Calculated properties

r2SCAN+rVV10 run on Si(110), with one H on each top Si atom, etch step (*Si)(*SiH)2SiH + H2O(g) + H2O(g) → (*Si)(*SiH)SiH(OH) + *SiH2 + H2O(g) (H2O breaking the Si-Si chain bond, with a second H2O as the proton's relay), 1.25 nm² cell (remark: its k-points omit Γ, so the gap may be too wide) finished: slab LUMO energy vs. vacuum after reaction, with any gas-phase product removed = -3.36 eV